DFT results

## CsSrBr2Cl (space group Pm)
PBEsol results
remark: doubtful: the cell and its end members may not have kept one structure
mixing energy relative to CsSrCl3 and CsSrBr3 in the Cm structure: -1.915 meV per atom